{"compound": "wurtzite CdS", "system": "Rh dopant on a Cd site", "method": "r2SCAN+rVV10", "distance from the Rh atom to its nearest neighbour, S (charge +1) [Å]": 2.31, "displacement of the Rh atom from the lattice site (charge +1) [Å]": 0.03, "distance from the Rh atom to its nearest neighbour, S (charge 0) [Å]": 2.39, "displacement of the Rh atom from the lattice site (charge 0) [Å]": 0.02}